Calculated properties

Q: What does HSE06 hybrid DFT give for Bi incorporated on the La site (Bi_La) in glassy La₂₀Al₂₀O₆₀ (site average) (remark: this method failed its lab check; a learned potential made the glass)?
A: The effective on-site correlation energy U at charge 0 is 3.28 eV.

Q: What does HSE06 hybrid DFT give for an interstitial C atom (Cᵢ) in glassy Ge₃₃.₃₃O₆₆.₆₇ (site average) (remark: this method failed its lab check; a learned potential made the glass; only 2 of 6 sites gave a value)?
A: The effective on-site correlation energy U at charge 0 is 3.00 eV.

Q: What does HSE06 hybrid DFT give for an interstitial Al atom (Alᵢ) in glassy Sr₂₀Ti₂₀O₆₀ (site average) (remark: this method failed its lab check; a learned potential made the glass; only 1 of 6 sites gave a value)?
A: The effective on-site correlation energy U at charge +2 is -0.33 eV.

Task: estimate the HSE06 hybrid DFT result for Cr incorporated on the Si site (Cr_Si) in glassy Hf₁₆.₆₇Si₁₆.₆₇O₆₆.₆₇ (site average) (remark: this method failed its lab check; a learned potential made the glass).
Answer: effective on-site correlation energy U at charge +1 0.79 eV, effective on-site correlation energy U at charge 0 1.75 eV and effective on-site correlation energy U at charge -1 1.56 eV

Q: What does HSE06 hybrid DFT give for Cr incorporated on the Mg site (Cr_Mg) in glassy Mg₁₄.₂₉Al₂₈.₅₇O₅₇.₁₄ (site average) (remark: this method failed its lab check; a learned potential made the glass)?
A: The effective on-site correlation energy U at charge +2 is 1.45 eV, the effective on-site correlation energy U at charge +1 is 1.87 eV and the effective on-site correlation energy U at charge 0 is 2.56 eV.

Q: What does HSE06 hybrid DFT give for an interstitial Ag atom (Agᵢ) in glassy Hf₃₃.₃₃O₆₆.₆₇ (site average) (remark: this method failed its lab check; a learned potential made the glass; only 1 of 6 sites gave a value)?
A: The effective on-site correlation energy U at charge +2 is -0.19 eV.

Task: estimate the HSE06 hybrid DFT result for interstitial Co in amorphous Zr2Al2O7 (mean over sites) (remark: this method failed its lab check; a learned potential made the glass; only 3 of 6 sites gave a value).
Answer: effective on-site correlation energy U at charge +3 1.01 eV

Task: estimate the HSE06 hybrid DFT result for Se on O's site in amorphous Hf2Si2O5N2 (mean over sites) (remark: this method failed its lab check in oxides; a learned potential made the glass).
Answer: effective on-site correlation energy U at charge +1 -0.58 eV

Task: estimate the HSE06 hybrid DFT result for Ni incorporated on the Ta site (Ni_Ta) in glassy Ta₂₈.₅₇O₇₁.₄₃ (site average) (remark: this method failed its lab check; a learned potential made the glass; only 3 of 6 sites gave a value).
Answer: effective on-site correlation energy U at charge -3 2.90 eV

Task: estimate the HSE06 hybrid DFT result for Co incorporated on the Zr site (Co_Zr) in glassy Zr₃₃.₃₃O₆₆.₆₇ (site average) (remark: this method failed its lab check; a learned potential made the glass).
Answer: effective on-site correlation energy U at charge -2 2.84 eV